Computed values

SevenNet-0 (machine-learned potential) run on Y₂Ni₄AlGe₃ [P-4m2], +1.5% uniaxial strain parallel to [100] finished: E(ε) − E(0) = 0.866 meV/atom, σ_uniaxial (tensile > 0) = 1.168 GPa
PBEsol run on Pb₄SSeTe₂ [Imma], [010]–[001] shear strain: +3% finished: E(ε) − E(0) = 1.382 meV/atom, τ = 0.490 GPa
MACE-MPA-0 (machine-learned potential) run on MgHg₃S₄ [R3m], uniaxial [1-100] strain of +2%, laterally clamped finished: E(ε) − E(0) = 2.526 meV/atom, σ_uniaxial (tensile > 0) = 1.536 GPa
MACE-MPA-0 (machine-learned potential) run on BaSrZn₂Sn₂ [P-3m1], (0001) in-plane biaxial strain of -0.8% finished: E(ε) − E(0) = 0.861 meV/atom, average in-plane stress (tensile positive) = -0.574 GPa
r2SCAN+D3(BJ) run on xenon [P6₃/mmc], (0001) in-plane biaxial strain of -3.6% finished: E(ε) − E(0) = 4.503 meV/atom, average in-plane stress (tensile positive) = -0.374 GPa
PBEsol run on Y₃ScO₆ [R3], +1.6% uniaxial strain parallel to [0001] finished: E(ε) − E(0) = 1.523 meV/atom, σ_uniaxial (tensile > 0) = 2.273 GPa
rev-vdW-DF2 run on Mo₂ReS₄Se₂ [Cm], (001) in-plane biaxial strain of +0.75% finished: E(ε) − E(0) = 0.501 meV/atom, average in-plane stress (tensile positive) = 0.679 GPa
MACE-MPA-0 (machine-learned potential) run on Mg₇S₅Se₂ [R-3m], (0001) in-plane biaxial strain of -1.6% finished: E(ε) − E(0) = 4.797 meV/atom, average in-plane stress (tensile positive) = -2.667 GPa
rigid-ion Morse (force field) run on α-PbO2-type stannic oxide [Pbcn], (100) in-plane biaxial strain of -3% finished: E(ε) − E(0) = 20.83 meV/atom, average in-plane stress (tensile positive) = -9.702 GPa
SevenNet-0 (machine-learned potential) run on Y₃C₂ [R-3m], (11-20) biaxial strain, ε_∥ = +1.6%, ε_⊥ = 0 finished: E(ε) − E(0) = 4.826 meV/atom, average in-plane stress (tensile positive) = 2.213 GPa
r2SCAN run on Cu2NiSn [P4/mmm], -3% uniaxial strain along [110] (remark: doubtful) finished: E(ε) − E(0) = 7.441 meV/atom
r2SCAN run on Cu₂ZnGeTe₄ [Ama2], +0.75% uniaxial strain parallel to [010] finished: E(ε) − E(0) = 0.312 meV/atom, σ_uniaxial (tensile > 0) = 0.501 GPa
rev-vdW-DF2 run on Mo₃WTe₈ [Imm2], (010) in-plane biaxial strain of -0.75% finished: E(ε) − E(0) = 1.445 meV/atom, average in-plane stress (tensile positive) = -1.164 GPa
PET-OMat-S (machine-learned potential) run on Ga4SbBi3 [R3m], +1.12% shear strain between [1-100] and [0001] finished: E(ε) − E(0) = 0.220 meV/atom, τ = 0.195 GPa
PET-MAD-S 1.6 (machine-learned potential) run on Lu₆In₂O [Fm-3m], (001) in-plane biaxial strain of +2% finished: E(ε) − E(0) = 2.883 meV/atom, average in-plane stress (tensile positive) = 1.087 GPa
LDA run on SnMg₂F₆ [P-62m], +0.5% uniaxial strain parallel to [0001] finished: E(ε) − E(0) = 0.007 meV/atom, σ_uniaxial (tensile > 0) = 0.445 GPa
MACE-MPA-0 (machine-learned potential) run on MnFeCo₃Ni₃ [Cccm], (001) in-plane biaxial strain of +2% finished: E(ε) − E(0) = 5.753 meV/atom, average in-plane stress (tensile positive) = 3.835 GPa
PBEsol run on Sr₃HfTiO₇ [I4mm], (110) in-plane biaxial strain of +2.25% finished: E(ε) − E(0) = 11.10 meV/atom, average in-plane stress (tensile positive) = 5.713 GPa
PBEsol run on RbKCu₄Cl₄I₂ [Pm], (100) in-plane biaxial strain of +1.5% finished: E(ε) − E(0) = 0.499 meV/atom, average in-plane stress (tensile positive) = 0.274 GPa
MACE-MPA-0 (machine-learned potential) run on MoRh₃Al₂ [P4/mmm], -0.75% uniaxial strain parallel to [001] finished: E(ε) − E(0) = 0.539 meV/atom, σ_uniaxial (tensile > 0) = -1.655 GPa
r2SCAN+D3(BJ) run on WMo₂S₂Se₄ [Cm], (001) in-plane biaxial strain of -3.6% finished: E(ε) − E(0) = 23.72 meV/atom, average in-plane stress (tensile positive) = -5.814 GPa
r2SCAN run on pre-perovskite lead titanium oxide [I4/m], -3.6% uniaxial strain parallel to [001] finished: E(ε) − E(0) = 10.02 meV/atom, σ_uniaxial (tensile > 0) = -5.875 GPa
MACE-MPA-0 (machine-learned potential) run on KHBr₂ [I4/mcm], [001]–[100] shear strain: +4.5% finished: E(ε) − E(0) = 0.838 meV/atom, τ = 0.206 GPa
PET-OMAD-S (machine-learned potential) run on TiPt2Al5 [I4/mmm], +2.4% uniaxial strain along [100], other dimensions held finished: E(ε) − E(0) = 4.674 meV/atom, σ_uniaxial (tensile > 0) = 4.138 GPa
LDA run on AGS [P3m1], +3% uniaxial strain parallel to [11-20] finished: E(ε) − E(0) = 3.529 meV/atom, σ_uniaxial (tensile > 0) = 1.994 GPa
GFN1-xTB (tight binding) run on Bi₃Se₄ [R-3m], (0001) in-plane biaxial strain of -2% (remark: doubtful: it relaxed to a cell whose proportions differ from the given one's by over 8%) finished: E(ε) − E(0) = 5.348 meV/atom, average in-plane stress (tensile positive) = -1.492 GPa
PET-OMAD-S (machine-learned potential) run on CdGa₄P₄S [R3m], (10-10) biaxial strain, ε_∥ = +1.5%, ε_⊥ = 0 finished: E(ε) − E(0) = 5.247 meV/atom, average in-plane stress (tensile positive) = 2.579 GPa
PET-OMat-S (machine-learned potential) run on RePd₆Au₂ [C2/m], (010) biaxial strain, ε_∥ = +1%, ε_⊥ = 0 finished: E(ε) − E(0) = 3.540 meV/atom, average in-plane stress (tensile positive) = 3.567 GPa
PET-MAD-S 1.6 (machine-learned potential) run on MgCu₂SiSSe₃ [Cm], (001) in-plane biaxial strain of -0.8% finished: E(ε) − E(0) = 0.587 meV/atom, average in-plane stress (tensile positive) = -0.573 GPa
GAM run on SC16 gallium(III) arsenide, (001) in-plane biaxial strain of +0.8% finished: E(ε) − E(0) = 0.672 meV/atom, average in-plane stress (tensile positive) = 0.836 GPa
MACE-MPA-0 (machine-learned potential) run on SrAg₃Al₂ [P6/mmm], -1.5% uniaxial strain parallel to [0001] finished: E(ε) − E(0) = 1.039 meV/atom, σ_uniaxial (tensile > 0) = -1.025 GPa
PET-OMAD-S (machine-learned potential) run on BaIr₂BAs [I4mm], [110]–[001] shear strain: +3.6% finished: E(ε) − E(0) = 3.175 meV/atom, τ = 1.506 GPa